Calculated properties

At the rev-vdW-DF2//r2SCAN+rVV10 level, the reaction Mo(CO)6 → Mo(CO)5* + CO* at a full inhibitor layer of aniline (bound by aniline → C6H6N* + ½ H2; 2.7 per nm²), less one molecule per cell, on clean W(110) surface (A = 1.48 nm² per cell) (remark: not checked against measurements; other bonds change too) shows a reaction energy (from the separated reactants to the adsorbed products) of -3.72 eV.

At the r2SCAN+rVV10 level, bis(ethylbenzene)molybdenum adsorbed on α-cristobalite SiO2(101) surface with 4.9 Si-H groups per nm² (A = 1.63 nm² per cell) shows a shortest distance from the molecule's H to the surface's Si of 3.15 Å and a net Bader charge of the adsorbed molecule of 0.01 e.